| crystal | case | functional | remark | absolute VBM position (referenced to the vacuum above) [eV] | CBM vs. vacuum (top surface) [eV] |
|---|---|---|---|---|---|
| 5-layer stack of MoS2 in AbA BcB AbA BaB CbC stacking | sites lettered from the bottom, anions in capitals | DFT (LDA) | not checked against measurements | -5.311 | -4.521 |